DFT results

crystal  case  theory  remark  s contribution to the local spin moment in the PAW sphere [electrons]  p-orbital spin population in the atom's PAW sphere [electrons]
InGaZnO4 in the amorphous state  O atom (neighbours Ga at 1.89 Å (which has 4 O), In at 2.07 Å (5 O), In at 2.14 Å (4 O); 2.32 Å from the defect) at an O vacancy (charge +1; the missing O was bonded to 3 In and 1 Zn; nearest metals Zn at 1.8 Å, In at 2.0 Å, In at 2.3 Å, In at 2.5 Å and Ga at 3.6 Å)  HSE06 on r2SCAN geometries  a learned potential made the glass; this form is never the stable one in HSE06  0.009  0.069